Task: estimate the PET-OMat-S (machine-learned potential) result for AuCu2GaS4 in I-42m (+2% biaxial strain in the (001) plane).
Answer: E_strained − E_unstrained 2.904 meV/atom and mean in-plane stress (negative in compression) 1.207 GPa

Q: What does EAM (force field) give for Zr4Cu3 in I4/mmm?
A: The G_VRH is 38.61 GPa, the Young's modulus (Voigt–Reuss–Hill average) is 103.7 GPa, the C11 is 124.7 GPa, the C12 is 93.39 GPa, the C13 is 100.9 GPa and the C33 is 165.8 GPa.

Task: estimate the rVV10 result for C10H10Br2N2Pd in C2/m (-2% biaxial strain in the (100) plane).
Answer: atomic volume 11.7 Å^3/atom

Q: What does WC give for SmScP2 in R-3m (on the lattice of LaScP2)?
A: The density of states within about 0.2 eV of the Fermi energy is 3.596 states/eV per atom, the ⟨vF⟩ is 0.559 10⁵ m/s, the spin polarization near EF is 94.34 % and the max. atomic spin moment ms is 5.364 Bohr magnetons.